Simulation summary

With GGA-PBEsol, we obtain for MgTi3N in Pm-3m a heat of formation of -0.79 eV atom⁻¹.
With PET-OMat-S (machine-learned potential), we obtain for MoCoRh5Ge in Pmmm a heat of formation of -0.23 eV atom⁻¹.
With optB88-vdW, we obtain for Rh2CuZn3 in Cmmm (remark: doubtful: it includes the strain energy of another functional's geometry) a heat of formation of -0.32 eV atom⁻¹.
Calculations on BaAgCuSi in R3m with HSE (remark: doubtful: it includes the strain energy of another functional's geometry) yield a heat of formation of -0.20 eV atom⁻¹.
With GGA-PBEsol, we obtain for HfSi2 (hafnium disilicide) in P6_222 a heat of formation of -0.60 eV atom⁻¹.
Calculations on CaYAg2Ge2 in P-3m1 with r²SCAN yield a heat of formation of -0.57 eV atom⁻¹.
With vdW-DF2, we obtain for BaSrPBr in R3m a heat of formation of -1.80 eV atom⁻¹.
Calculations on Ti2Ta4N3 in Cm with LAK (remark: doubtful: it includes the strain energy of another functional's geometry) yield a heat of formation of -1.12 eV atom⁻¹.
Calculations on Cu3N (cuprous nitride) in P6_322 with HSE (remark: doubtful: it includes the strain energy of another functional's geometry) yield a heat of formation of 0.46 eV atom⁻¹. As measured, Cu3N (Pm-3m) has a formation enthalpy of 75 kJ/mol, or 0.194 eV/atom (298 K).
Calculations on Ca2AgInS4 in Cm with DFT-LDA (remark: doubtful: it includes the strain energy of another functional's geometry) yield a heat of formation of -1.24 eV atom⁻¹.
With r2SCAN+D3(BJ), we obtain for In3AlAs2Sb2 in P3m1 (remark: doubtful: it includes the strain energy of another functional's geometry) a heat of formation of -0.27 eV atom⁻¹.
Calculations on η-AuSn4 in Ccce with optB88-vdW (remark: doubtful: it includes the strain energy of another functional's geometry) yield a heat of formation of -0.05 eV atom⁻¹. As measured, AuSn4 (η, Aea2) has a formation enthalpy of -38.7 kJ/mol, or -0.0802 eV/atom (273 K).
Calculations on Lu3GeSe2 in Immm with PET-OMAD-S (machine-learned potential) yield a heat of formation of -1.38 eV atom⁻¹.
Calculations on Pd2Ag3 in R-3m with r2SCAN+rVV10 yield a heat of formation of -0.07 eV atom⁻¹.
Calculations on MgZn3Hg2O6 in Pm with GGA-PBEsol yield a heat of formation of -1.26 eV atom⁻¹.
Calculations on MgZn3Se2Te2 in Amm2 with DFT-LDA yield a heat of formation of -0.62 eV atom⁻¹.
Calculations on NbW3S2Se6 in P3m1 with rVV10 yield a heat of formation of -0.63 eV atom⁻¹.
With BEEF-vdW, we obtain for YCuZn in Cmcm a heat of formation of -0.32 eV atom⁻¹.
Calculations on RbMgAsBr6 in P312 with GGA-PBEsol yield a heat of formation of -1.23 eV atom⁻¹.
With MACE-MPA-0 (machine-learned potential), we obtain for Ca3NbSn2O9 in P-3m1 a heat of formation of -2.42 eV atom⁻¹.
With HSE, we obtain for In4BAs3Sb2 in R3m (remark: doubtful: it includes the strain energy of another functional's geometry) a heat of formation of 0.05 eV atom⁻¹.
Calculations on YAuSn in P6_3mc with r²SCAN yield a heat of formation of -0.93 eV atom⁻¹.
Calculations on RbLi2PBr6 in R-3 with DFT-LDA yield a heat of formation of -1.37 eV atom⁻¹.
With r²SCAN, we obtain for Sc3ZnAlIn in I4/mmm a heat of formation of -0.48 eV atom⁻¹.